{"formula": "neodymium gallate", "sg": "R3̄c", "xc": "DFT-r2SCAN", "donor level depth E_C − E_D (hydrogenic model) [meV]": 10.9, "effective donor Bohr radius a_D [angstrom]": 21.5, "effective static dielectric constant seen by a point charge": 31.3}